Calculated properties

Si(100)-2×1 slab with one OH on every dimer atom on one side of the row and one H on every dimer atom on the other, reaction O-H* + Ta(NMe2)5 → O-Ta(NMe2)4* + HNMe2 (first ligand exchange), 1.18 nm² cell by r2SCAN+rVV10 (remark: its k-points omit Γ, so the gap may be too wide) -> ε_HOMO of the starting slab relative to the vacuum level -4.93 eV, slab LUMO energy relative to vacuum before the reaction step -3.39 eV, vacuum-aligned highest occupied eigenvalue of the slab in the final state without any gas-phase product -4.40 eV
H-capped 4H-SiC(11-20), reaction SiH2Cl2(g) + H* → SiH2Cl* + HCl(g) (exchange with a surface group; the molecule's Si atom gives one of its own H atoms to the leaving group, and takes the surface's) at a surface Si atom, 1.07 nm² cell by r2SCAN+rVV10 (remark: its k-points omit Γ, so the gap may be too wide) -> ε_HOMO of the starting slab relative to the vacuum level -5.60 eV, slab LUMO energy relative to vacuum before the reaction step -1.64 eV, vacuum-aligned highest occupied eigenvalue of the slab in the final state without any gas-phase product -5.94 eV, slab ε_LUMO referenced to the vacuum level (after the step, any evolved gas removed) -2.04 eV
amorphous SiO2 with 4.1 OH per nm², reaction (O)2ZrCl2* + H2O → (O)2ZrCl(OH)* + HCl (co-reactant's ligand exchange; following O-H* + ZrCl4 → O-ZrCl3* + HCl and then O-H* + O-ZrCl3* → (O)2ZrCl2* + HCl; the grafted Zr is bonded to two O and one OH of the surface), 1.45 nm² cell by r2SCAN+rVV10 (remark: one patch of a glass that a learned potential made) -> ε_HOMO of the starting slab relative to the vacuum level -8.46 eV, slab LUMO energy relative to vacuum before the reaction step -2.91 eV, outward dipole change Δμ per cell (TS − initial surface) -0.15 e Å
hydroxylated m-ZrO2(-111) surface with 4.5 nm⁻² of bridging OH, reaction O-H* + AlEt3 → O-AlEt2* + C2H6 (first ligand exchange), 1.33 nm² cell by r2SCAN+rVV10 -> vacuum-aligned highest occupied eigenvalue of the slab in the final state without any gas-phase product -6.05 eV, slab ε_LUMO referenced to the vacuum level (after the step, any evolved gas removed) -2.36 eV, Δμ_⊥ per cell after the step vs. the surface before it (positive outward, any gas product removed) -0.16 e Å
(111)-oriented germanium in which every top surface atom carries one H atom, etch step (*Ge)GeH(OH)2 + H2O(g) → *GeH + GeH(OH)3(g) (H2O breaking the last Ge-Ge back bond), 1.25 nm² cell by r2SCAN+rVV10 (remark: its k-points omit Γ, so the gap may be too wide) -> position of the slab's highest filled level prior to reaction, with the vacuum level set to zero -4.74 eV, lowest unoccupied level of the slab relative to the vacuum level before reaction -3.25 eV, vacuum-aligned highest occupied level of the product slab, free of gaseous products -4.69 eV
bare hexagonal La2O3(0001), etch step *LaBr2 + HBr(g) → *LaBr2-Br + H (on 1 O), where Br is shared with La (HBr splitting its H-Br bond; once the site has reacted with 2 HBr), 1.20 nm² cell by r2SCAN+rVV10 -> position of the slab's highest filled level prior to reaction, with the vacuum level set to zero -6.53 eV, lowest unoccupied level of the slab relative to the vacuum level before reaction -2.41 eV, Δμ_z per cell (surface with adsorbed products − initial surface, z pointing out of the surface) -0.15 e Å
pristine amorphous Al2O3, etch step CH3F(g) → CH3 (on 1 O) + F (on 1 Al), with the surface's O-Al and O-Al formed, and O-Al parted (CH3F breaking its C-F bond), 1.11 nm² cell by r2SCAN+rVV10 (remark: one patch of a glass that a learned potential made) -> position of the slab's highest filled level prior to reaction, with the vacuum level set to zero -7.20 eV, lowest unoccupied level of the slab relative to the vacuum level before reaction -2.90 eV, dipole change Δμ per cell along the outward surface normal (TS minus starting surface) 0.41 e Å
β-Si3N4(0001) (NH2: 6.0/nm², NH: 6.0/nm²), reaction N-SiH2(NHtBu)* + N → N-SiH(NHtBu)* + NH (hydrogen abstraction by a radical; following N-H* + SiH2(NHtBu)2 → N-SiH2(NHtBu)* + tBuNH2; the grafted Si is bonded to one NH of the surface), 1.50 nm² cell by r2SCAN+rVV10 -> vacuum-aligned highest occupied eigenvalue of the slab in the final state without any gas-phase product -4.03 eV, slab ε_LUMO referenced to the vacuum level (after the step, any evolved gas removed) -1.82 eV, Δμ_⊥ per cell after the step vs. the surface before it (positive outward, any gas product removed) -0.03 e Å
clean AlAs(110), reaction SbH3(g) → SbH2* + H* (dissociative adsorption; SbH2 goes to the Al atom and H to the As atom) at two bonded surface atoms (bare Al and bare As), 1.36 nm² cell by r2SCAN+rVV10 (remark: its k-points omit Γ, so the gap may be too wide) -> ε_HOMO of the starting slab relative to the vacuum level -5.81 eV, slab LUMO energy relative to vacuum before the reaction step -3.96 eV
unpassivated InAs(110) surface, etch step HF(g) → F (on 1 In) + H (on 1 As) (HF splitting its H-F bond, starting over In and As), 1.57 nm² cell by r2SCAN+rVV10 (remark: its k-points omit Γ, so the gap may be too wide) -> position of the slab's highest filled level prior to reaction, with the vacuum level set to zero -5.40 eV, lowest unoccupied level of the slab relative to the vacuum level before reaction -3.72 eV